Simulation summary

Within r2SCAN on HSE06 geometries, the vacancy–fluorine complex (V_Si–Fᵢ) in 4H-SiC (P6₃mc) (4H polytype, charge 0, spin 3/2, on the hexagonal site of Si, about Cs symmetry, nucleus: C with 4 Si at 1.87 to 1.89 Å, 2.86 Å from the atom with the most spin, mean of 2 alike) (remark: a state with opposed spins is lower; not HSE06's ground state; in a test radical the isotropic part was over 25% off the all-electron value) is found to have an isotropic ¹³C hyperfine coupling constant of 8.66 MHz and an axial component b of the carbon-13 hyperfine tensor (A∥ = a + 2b) of 1.59 MHz.

Within r2SCAN on HSE06 geometries, the nitrogen-vacancy (NV) center (N_C–V_C) in diamond (C) (charge -2, spin 1/2, about Cs symmetry, nucleus: C with 3 C at 1.48 to 1.51 Å, with the most spin, mean of 2 alike) (remark: in a test radical the isotropic part was over 25% off the all-electron value) is found to have an isotropic ¹³C hyperfine coupling constant of 233 MHz and an axial component b of the carbon-13 hyperfine tensor (A∥ = a + 2b) of 42.4 MHz.